crystal & method & result \\
\hline
cubic CsPbCl$_3$(110) on a cubic InP(110) substrate & r²SCAN+rVV10 with HSE06 band edges & valence band step from InP to CsPbCl$_3$ -0.319 eV; conduction band step from InP to CsPbCl$_3$ -0.149 eV \\
hexagonal AcBr$_3$(10$\bar{1}$1) on a tetragonal BaTiO$_3$(100) substrate & r²SCAN+rVV10 with HSE06 band edges & valence band step from BaTiO$_3$ to AcBr$_3$ 0.628 eV; conduction band step from BaTiO$_3$ to AcBr$_3$ 2.27 eV \\
cubic PbTiO$_3$(100) on a cubic AlP(100) substrate & r²SCAN+rVV10 with HSE06 band edges & valence band step from AlP to PbTiO$_3$ -1.61 eV; conduction band step from AlP to PbTiO$_3$ -1.17 eV \\
hexagonal MoSe$_2$(0001) on a tetragonal SrTiN$_2$(001) substrate & r²SCAN+rVV10 with HSE06 band edges & valence band step from SrTiN$_2$ to MoSe$_2$ -0.600 eV; conduction band step from SrTiN$_2$ to MoSe$_2$ -1.12 eV \\
hexagonal LaBr$_3$(10$\bar{1}$1) on a cubic BaSnO$_3$(100) substrate & r²SCAN+rVV10 with HSE06 band edges & valence band step from BaSnO$_3$ to LaBr$_3$ 0.500 eV; conduction band step from BaSnO$_3$ to LaBr$_3$ 2.32 eV \\
P-31m BaSb2O6(10-11) on P3221 SiO2(10-10) & r²SCAN+rVV10 with HSE06 band edges & valence band step from SiO$_2$ to BaSb$_2$O$_6$ 0.127 eV; conduction band step from SiO$_2$ to BaSb$_2$O$_6$ -2.87 eV \\
Pnnm RuP2(010) on Cm ScAl3N4(010) [wurtzite (11-20)] & r²SCAN+rVV10 with HSE06 band edges & valence band step from ScAl$_3$N$_4$ to RuP$_2$ 1.90 eV; conduction band step from ScAl$_3$N$_4$ to RuP$_2$ -2.09 eV \\
trigonal BiPO$_4$(0001) on a hexagonal MoTe$_2$(0001) substrate, lattice match 2 & r²SCAN+rVV10 with HSE06 band edges & valence band step from MoTe$_2$ to BiPO$_4$ -2.59 eV; conduction band step from MoTe$_2$ to BiPO$_4$ 1.28 eV \\